First-principles data

At the DFT (PBEsol) level, MnNi2CoB2 (Cm) shows a mean bond length between the Ni site and its 15 nearest neighbours of 2.456 Å.